DFT results

[LDA] tetragonal Al₃Mo₂Cu in P4/mmm: volume = 14.3 Å³ per atom